Simulation summary

According to r²SCAN+U, with faces that a learned potential relaxed and DFT didn't, Cu₂Sr₄O₇ [P2₁/c] has a nanoparticle formation energy ΔEf at a size of 5 nm, using slab models relaxed only with a machine-learned interatomic potential of -2.103 eV per atom.

According to r²SCAN+rVV10, Ag2MgBr4 [I-42m] has a theoretical Eg of 2.59 eV.